Calculated properties

At the HISS level, half-Heusler PtSbTb shows a largest spin moment on one atom of 6.028 μB.
According to HSE06, a (11-20)-oriented surface of CuNiSr2 (space group R3m, rhombohedral) (film 8.3 angstroms in thickness) has a density of states within about 0.2 eV of the Fermi level of 0.549 states/eV per atom.
According to r2SCAN+rVV10, a 2D sheet of Pt2Se3Te (space group P2/m, monoclinic) (2-layer slab) has a work function of 5.0 eV.
At the HSE06 level, the neutral v_B defect (site 3 of 7) in AsB7P4Sb2 (space group Cm, monoclinic) (42-atom supercell, elemental reference states) (remark: doubtful: it includes the strain energy of another functional's geometry) shows a formation energy of 2.7 eV.